DFT results

| compound | symmetry | system | theory | remark | result |
|---|---|---|---|---|---|
| NiSi | Pnma | (102) surface, outer planes as cut: Ni/Ni/Si/Ni at depths of 0.0/0.6/1.2/1.3 Å, axes: 5.2 × 3.4 × 5.6 Å | r²SCAN+rVV10//rev-vdW-DF2 | not checked against measurements | surface formation energy (at mid-range chemical potentials) 2.5 J/m^2 |
| (001)Si/SiO<sub>2</sub> structure (model no. 2) | - | O atom (bonded to 2 Si at 1.69 Å with an angle of 139°; 2.0 Å into the Si from the interface) in a stack | r²SCAN ΔSCF on HSE06 geometries | atoms' shifts narrowly missed their lab check; one small model of the interface; includes this model's interface dipole | O 1s chemical shift from the average binding energy in the bulk-like region of the amorphous SiO<sub>2</sub> -1.48 eV |
| SiH<sub>2</sub>I adsorbed on Si-terminated MnP-type RhSi(011) (axes b < a < c) | - | - | r²SCAN+rVV10//rev-vdW-DF2 | the same calculation in rev-vdW-DF2 missed its lab check | E<sub>f</sub> [SiH<sub>4</sub>(g)/HI(g)/H<sub>2</sub>(g) reference] -2.48 eV |
| pristine Si(001)(2×1) | - | band of the bend of SiH bonded to C and two Cl (2 modes per cell) at the reacting site after the step SiH2Cl2(g) → SiHCl2* + H* (at the two atoms of one dimer (bare Si and bare C)), cell area 2.4 nm² | PBEsol | not checked against measurements; the product may have lower forms; rough, from few k-points | absolute IR intensity A per cell (E ∥ surface, both directions summed) 250 km/mol |
| the aqueous cleavage of the Hf-O bond of Hf(OH)3-OHf(OH)3 (a cluster model of HfO2) by F⁻ | - | no further explicit waters, etchant at 1 mol/L, a path on which the metal first binds the new group | r²SCAN-D4/SMD//B3LYP-D4 | this method missed its lab check; the metal has fewer neighbors than in many solids, so may react far more easily than its film; the metal may hold too few waters; with so few waters the separated reactants lie too high, so the etchant seems too reactive; ωB97M-V's barriers on metals are below measured ones; forms with a further bridge, which can be much lower, were left out | overall free-energy barrier ΔG‡ (25 °C, largest climb from the reactants or any earlier minimum) 98.3 kJ mol⁻¹; log10 of the Eyring rate constant per bond (s⁻¹) at 25 °C and 1 M etchant -4.4 |
| gaseous InH2(NEt2) | - | name: (diethylamido)dihydridoindium | binary-encounter-Bethe (BEB) theory on Hartree-Fock orbitals with an ωB97M-V threshold | not checked against measurements | total electron-impact ionization cross section Q<sub>ion</sub>(8 eV) 0.0545 Å²; total electron-impact ionization cross section Q<sub>ion</sub>(10 eV) 0.479 Å²; total electron-impact ionization cross section Q<sub>ion</sub>(12 eV) 1.07 Å²; total electron-impact ionization cross section Q<sub>ion</sub>(15 eV) 2.71 Å²; total electron-impact ionization cross section Q<sub>ion</sub>(20 eV) 6.54 Å²; total electron-impact ionization cross section Q<sub>ion</sub>(30 eV) 12.1 Å² |
| (101) facet of SiO<sub>2</sub> (α-cristobalite) terminated by NH<sub>2</sub> at an areal density of 4.9 nm⁻² | - | band of the symmetric C-H stretch of CH3 bonded to N (2 modes per cell) at the reacting site after the step N-H* + Hf(NEtMe)4 → N-Hf(NEtMe)3* + HNEtMe, cell area 1.6 nm² | r²SCAN+rVV10 | one of several forms of this termination; the product may have lower forms | average length of the bonds undergoing the stretching vibration 1.102 Å; longitudinal interatomic force constant (Cartesian IFC) of the bond 27.1 eV/Å² |
| aqueous reaction Si(OH)<sub>3</sub>-N(SiH<sub>3</sub>)<sub>2</sub> + HF + CH3COOH (Si–N cleavage, silicon nitride cluster model) | - | explicit solvation by 3 extra waters, 1 molar etchant in preassociated form, associative channel | r²SCAN-D4/SMD//B3LYP-D4 | this method missed its lab check; ωB97M-V's Si-N barriers are far below those from measured etch rates | overall free-energy barrier ΔG‡ (25 °C, largest climb from the reactants or any earlier minimum) 54.1 kJ mol⁻¹; log10 of the pseudo-first-order Eyring rate constant per bond in s⁻¹ at 25 °C and 1 mol/L preassociated etchant 3.3 |
| 4-atom Au nanocluster on the clean (10-10) face of wurtzite-type ZnO | - | energetically best arrangement flat on the substrate | r²SCAN+rVV10 | - | smallest Au-Au separation within the cluster 2.54 Å; d<sub>min</sub> to surface O 2.18 Å; Q<sub>Bader</sub> of the cluster -0.02 e; Hirshfeld net spin population N↑ − N↓ of the cluster 0.0 μ_B; adhesion energy relative to the free cluster frozen in its supported geometry (positive = bound) 4.65 eV |
| gaseous SiCl3I | - | name: trichloroiodosilane | binary-encounter-Bethe (BEB) theory on Hartree-Fock orbitals with an ωB97M-V threshold | not checked against measurements | Maxwellian-averaged ionization rate coefficient at an electron temperature of 2 eV 4.2e-16 m³/s; Maxwellian-averaged ionization rate coefficient at an electron temperature of 3 eV 3.6e-15 m³/s; Maxwellian-averaged ionization rate coefficient at an electron temperature of 5 eV 2.4e-14 m³/s; Maxwellian-averaged ionization rate coefficient at an electron temperature of 10 eV 1.2e-13 m³/s |
| amorphous SiOCN with 11% H (modelled as Si40O40N18C10H14) | - | one Ar atom, at one cell's lowest site, centred 2.91 Å from the nearest atom of the undisturbed glass, closest contact Ar to H 2.90 Å, at rest | r²SCAN+rVV10 | the glass is a bond-switching model | rigid-host harmonic ω<sub>max</sub> of the guest 50 cm⁻¹; 2nd highest harmonic frequency from the guest-only partial Hessian 40 cm⁻¹ |
| Ir(111)-(2×2)-O (θ = 1/4, fcc sites) | - | N atom (bonded to N and C) of intact adsorbed benzotriazole, surface coverage 0.98 nm⁻² | PBEsol ΔSCF on r²SCAN+rVV10 geometries | not checked against measurements | core-level N 1s binding-energy shift (relative to N bonded to N and C in gaseous benzotriazole, after adding the adsorbate-free surface's work function) -0.69 eV |